Within LDA, HfRhPdZn (I-4m2) is found to have a DOS within ~0.2 eV of E_F of 0.321 states/eV per atom and a mean Fermi speed of 6.336 10⁵ m/s.
Within HSE06, HfCd (P4/nmm) is found to have a DOS within ~0.2 eV of E_F of 0.357 states/eV per atom and a mean Fermi speed of 6.413 10⁵ m/s.
IrPd2 (I4/mmm) (at 12 GPa) was studied in revTPSS, where its DOS within ~0.2 eV of E_F equals 1.634 states/eV per atom and its mean Fermi speed equals 3.472 10⁵ m/s.
ZrSi2 (Cmcm) (+2.25% uniaxial strain along [100], other dimensions held) was studied in PBEsol (remark: doubtful: the k-mesh, or the interpolation on it, may be too coarse), where its DOS within ~0.2 eV of E_F equals 0.257 states/eV per atom.
BaSrCdLaTe4 (P2/m) was studied in MS0, where its DOS within ~0.2 eV of E_F equals 0.547 states/eV per atom.
Within optB88-vdW, Sn3Ti3Sc2Zr (Amm2, no. 38) is found to have a DOS within ~0.2 eV of E_F of 1.281 states/eV per atom.
TaHf2Se6 (R-3, no. 148) (+1.6% equibiaxial strain in (0001)) was studied in vdW-DF, where its DOS within ~0.2 eV of E_F equals 0.490 states/eV per atom.
Within r²SCAN+rVV10, SnPdTe3Se (P3m1) (+1.5% biaxial strain in the (0001) plane) is found to have a DOS within ~0.2 eV of E_F of 0.395 states/eV per atom.